DFT results

HSE06 hybrid DFT gives the (111) face of cadmium(II) oxide (CdO) [Pm$\bar{3}$n] (thickness t = 5.4 Å) a mean distance to the nearest neighbour of 2.106 Å, a distance between the film's outermost nuclei of 3.563 Å and a shortest distance between two atoms of 2.063 Å.
r2SCAN meta-GGA predicts that an Al substitutional on Cd (Al$_\text{Cd}$) in ordered Cd$_{0.5}$Hg$_{0.25}$Zn$_{0.25}$Se [Amm2] (substitution level 1/8) has a lattice constant a of 4.255 Å, a lattice constant b of 8.543 Å, a lattice constant c of 12.03 Å, a mean distance from the doped site to its 4 nearest neighbours of 2.438 Å and a change in volume per atom of -0.198 %.